{"compound": "fcc Ir(100) surface with one Ru adatom per surface cell", "system": "lateral cell area of 118 Å²", "method": "r2SCAN + Boltzmann transport", "remark": "this method missed its lab check", "degree of diffuse electron scattering, 1 - p (0 when purely specular)": 0.532, "one surface's contribution to (ρ − ρ0)d in a thick film [μΩ cm nm]": 3.95, "diffuse surface scattering cross section per defect [Å²]": 31.4, "added resistivity × thickness versus the clean surface, scaled to one defect per nm² [μΩ cm nm]": 2.33}
{"compound": "fcc Al(111) surface with one Ta adatom per surface cell", "system": "lateral cell area of 111 Å²", "method": "r2SCAN + Boltzmann transport", "remark": "this method missed its lab check", "degree of diffuse electron scattering, 1 - p (0 when purely specular)": 0.817, "one surface's contribution to (ρ − ρ0)d in a thick film [μΩ cm nm]": 7.74, "diffuse surface scattering cross section per defect [Å²]": 37.6, "added resistivity × thickness versus the clean surface, scaled to one defect per nm² [μΩ cm nm]": 3.56}
{"compound": "bcc W(110) roughened by 0.5 monolayer of its own atoms on random lattice sites", "system": "mean value from 2 model surfaces, 114 Å² per periodic surface cell", "method": "PBEsol + SOC + Boltzmann transport", "remark": "the same calculation in r2SCAN missed its lab check", "degree of diffuse electron scattering, 1 - p (0 when purely specular)": 0.712, "current-direction-averaged slope of film resistivity versus inverse thickness per surface, thick-film limit [μΩ cm nm]": 11.22, "resistivity size-effect coefficient per surface, Δρ × t, thick-film limit, transport along [001] [μΩ cm nm]": 13.48, "resistivity size-effect coefficient per surface, Δρ × t, thick-film limit, transport along [1-10] [μΩ cm nm]": 8.94}
{"compound": "Si-terminated fluorite CoSi2(100) with one adsorbed H atom per cell", "system": "113 Å² surface cell", "method": "PBEsol + Boltzmann transport", "remark": "the same calculation in r2SCAN missed its lab check on pure metals; the bare face reconstructs in this cell", "degree of diffuse electron scattering, 1 - p (0 when purely specular)": 0.545, "one surface's contribution to (ρ − ρ0)d in a thick film [μΩ cm nm]": 9.01, "diffuse surface scattering cross section per defect [Å²]": -10.2, "added resistivity × thickness versus the clean surface, scaled to one defect per nm² [μΩ cm nm]": -1.69}
{"compound": "hcp Ru(10-10) with a flat, clean surface", "system": "cut with its top layer 1.56 Å above the next, primitive surface cell", "method": "LAK + Boltzmann transport", "remark": "the same calculation in r2SCAN missed its lab check", "degree of diffuse electron scattering, 1 - p (0 when purely specular)": 0.296, "current-direction-averaged slope of film resistivity versus inverse thickness per surface, thick-film limit [μΩ cm nm]": 2.00, "resistivity size-effect coefficient per surface, Δρ × t, thick-film limit, transport along [1-210] [μΩ cm nm]": 2.39, "resistivity size-effect coefficient per surface, Δρ × t, thick-film limit, transport along [0001] [μΩ cm nm]": 1.61, "complement of the specularity parameter, 1 - p, before structural relaxation (0 for specular scattering)": 0.257, "surface-scattering contribution to the resistivity–thickness product per surface, thick-film limit, for fully diffuse scattering (p = 0) [μΩ cm nm]": 6.76}
{"compound": "I4/mmm Pt2Si(112) with one adsorbed C atom per cell", "system": "lateral cell area of 137 Å²", "method": "PBEsol + Boltzmann transport", "remark": "the same calculation in r2SCAN missed its lab check on pure metals", "degree of diffuse electron scattering, 1 - p (0 when purely specular)": 0.826, "current-direction-averaged slope of film resistivity versus inverse thickness per surface, thick-film limit [μΩ cm nm]": 24.94, "resistivity size-effect coefficient per surface, Δρ × t, thick-film limit, transport along [11-1] [μΩ cm nm]": 20.55, "resistivity size-effect coefficient per surface, Δρ × t, thick-film limit, transport along [1-10] [μΩ cm nm]": 29.31, "diffuse surface scattering cross section per defect [Å²]": 6.3, "added resistivity × thickness versus the clean surface, scaled to one defect per nm² [μΩ cm nm]": 1.90}
{"compound": "SiO2/ScAl(110) interface with a thin melt-quenched SiO2 layer on CsCl-type ScAl", "system": "layer areal density 40 atoms/nm², average of 2 samples, 128 Å² in-plane cell", "method": "PBEsol + Boltzmann transport", "remark": "the same calculation in r2SCAN missed its lab check on pure metals; a learned potential made the layer; the bare face reconstructs in this cell", "degree of diffuse electron scattering, 1 - p (0 when purely specular)": 0.450, "current-direction-averaged slope of film resistivity versus inverse thickness per surface, thick-film limit [μΩ cm nm]": 17.07, "resistivity size-effect coefficient per surface, Δρ × t, thick-film limit, transport along [001] [μΩ cm nm]": 15.61, "resistivity size-effect coefficient per surface, Δρ × t, thick-film limit, transport along [1-10] [μΩ cm nm]": 18.47}
{"compound": "rough Rh(111) (fcc, 0.5 ML self-adatoms, random lattice sites)", "system": "mean value from 2 model surfaces, 100 Å² per periodic surface cell", "method": "LAK + Boltzmann transport", "remark": "the same calculation in r2SCAN missed its lab check", "degree of diffuse electron scattering, 1 - p (0 when purely specular)": 0.916, "one surface's contribution to (ρ − ρ0)d in a thick film [μΩ cm nm]": 4.74}
{"compound": "H-adsorbed RuAl(110) surface in the CsCl structure, 1 H atom per cell", "system": "lateral cell area of 101 Å²", "method": "PBEsol + Boltzmann transport", "remark": "the same calculation in r2SCAN missed its lab check on pure metals", "degree of diffuse electron scattering, 1 - p (0 when purely specular)": 0.469, "current-direction-averaged slope of film resistivity versus inverse thickness per surface, thick-film limit [μΩ cm nm]": 5.10, "resistivity size-effect coefficient per surface, Δρ × t, thick-film limit, transport along [001] [μΩ cm nm]": 0.79, "resistivity size-effect coefficient per surface, Δρ × t, thick-film limit, transport along [1-10] [μΩ cm nm]": 9.42, "diffuse surface scattering cross section per defect [Å²]": 5.0, "added resistivity × thickness versus the clean surface, scaled to one defect per nm² [μΩ cm nm]": 0.54}
{"compound": "Ta adatom on bcc Mo(100), one per surface cell", "system": "lateral cell area of 159 Å²", "method": "LAK + Boltzmann transport", "remark": "the same calculation in r2SCAN missed its lab check; the bare face reconstructs in this cell", "degree of diffuse electron scattering, 1 - p (0 when purely specular)": 0.717, "one surface's contribution to (ρ − ρ0)d in a thick film [μΩ cm nm]": 9.64, "diffuse surface scattering cross section per defect [Å²]": 13.3, "added resistivity × thickness versus the clean surface, scaled to one defect per nm² [μΩ cm nm]": 1.79}
{"compound": "Al-terminated θ-CuAl2(110) roughened by a half-monolayer strip of its own atoms between two straight steps", "system": "cut with its top layer 1.35 Å above the next (Al) layer, termination variant 1, steps about 12.7 Å apart, 122 Å² surface cell", "method": "PBEsol + Boltzmann transport", "remark": "the same calculation in r2SCAN missed its lab check on pure metals", "degree of diffuse electron scattering, 1 - p (0 when purely specular)": 0.804, "current-direction-averaged slope of film resistivity versus inverse thickness per surface, thick-film limit [μΩ cm nm]": 10.03, "surface-scattering resistivity × thickness per surface of a thick film, for transport along the steps in the [001] direction [μΩ cm nm]": 8.27, "(ρ − ρ_bulk)·t per surface of a thick film (current along [1-10], ⊥ steps) [μΩ cm nm]": 11.81}
{"compound": "(100) surface of CsCl-type NiAl with one Ti atom per periodic cell adsorbed on its terminating Al plane", "system": "lateral cell area of 131 Å²", "method": "PBEsol + Boltzmann transport", "remark": "the same calculation in r2SCAN missed its lab check on pure metals", "degree of diffuse electron scattering, 1 - p (0 when purely specular)": 0.364, "one surface's contribution to (ρ − ρ0)d in a thick film [μΩ cm nm]": 4.18, "diffuse surface scattering cross section per defect [Å²]": 44.8, "added resistivity × thickness versus the clean surface, scaled to one defect per nm² [μΩ cm nm]": 5.13}
{"compound": "Al-terminated CsCl-type IrAl(100) with a flat, clean surface", "system": "primitive surface cell", "method": "LAK + Boltzmann transport", "remark": "the same calculation in r2SCAN missed its lab check on pure metals", "degree of diffuse electron scattering, 1 - p (0 when purely specular)": 0.002, "one surface's contribution to (ρ − ρ0)d in a thick film [μΩ cm nm]": 0.08, "complement of the specularity parameter, 1 - p, before structural relaxation (0 for specular scattering)": 0.004, "surface-scattering contribution to the resistivity–thickness product per surface, thick-film limit, for fully diffuse scattering (p = 0) [μΩ cm nm]": 53.61}
{"compound": "L12 Al3Zr(111) with a flat, clean surface", "system": "lateral cell area of 116 Å²", "method": "PBEsol + Boltzmann transport", "remark": "the same calculation in r2SCAN missed its lab check on pure metals", "degree of diffuse electron scattering, 1 - p (0 when purely specular)": 0.514, "one surface's contribution to (ρ − ρ0)d in a thick film [μΩ cm nm]": 8.85, "complement of the specularity parameter, 1 - p, before structural relaxation (0 for specular scattering)": 0.538, "surface-scattering contribution to the resistivity–thickness product per surface, thick-film limit, for fully diffuse scattering (p = 0) [μΩ cm nm]": 17.23}
{"compound": "Ta2Si (CuAl2-type) (101) plane, Ta-terminated, no roughness or adsorbates", "system": "termination with the outermost layer 0.34 Å above the (Si) layer beneath it, primitive surface unit cell", "method": "LAK + Boltzmann transport", "remark": "the same calculation in r2SCAN missed its lab check on pure metals", "degree of diffuse electron scattering, 1 - p (0 when purely specular)": 0.832, "current-direction-averaged slope of film resistivity versus inverse thickness per surface, thick-film limit [μΩ cm nm]": 26.07, "resistivity size-effect coefficient per surface, Δρ × t, thick-film limit, transport along [010] [μΩ cm nm]": 26.83, "resistivity size-effect coefficient per surface, Δρ × t, thick-film limit, transport along [10-1] [μΩ cm nm]": 25.33, "complement of the specularity parameter, 1 - p, before structural relaxation (0 for specular scattering)": 0.837, "surface-scattering contribution to the resistivity–thickness product per surface, thick-film limit, for fully diffuse scattering (p = 0) [μΩ cm nm]": 31.35}
{"compound": "C54 TiSi2(001) with one surface Ti vacancy per cell", "system": "157 Å² surface cell, with a the shortest axis and c the longest", "method": "PBEsol + Boltzmann transport", "remark": "the same calculation in r2SCAN missed its lab check on pure metals; the bare face reconstructs in this cell", "degree of diffuse electron scattering, 1 - p (0 when purely specular)": 0.703, "current-direction-averaged slope of film resistivity versus inverse thickness per surface, thick-film limit [μΩ cm nm]": 11.60, "resistivity size-effect coefficient per surface, Δρ × t, thick-film limit, transport along [100] [μΩ cm nm]": 12.44, "resistivity size-effect coefficient per surface, Δρ × t, thick-film limit, transport along [010] [μΩ cm nm]": 10.76, "diffuse surface scattering cross section per defect [Å²]": 71.9, "added resistivity × thickness versus the clean surface, scaled to one defect per nm² [μΩ cm nm]": 11.86}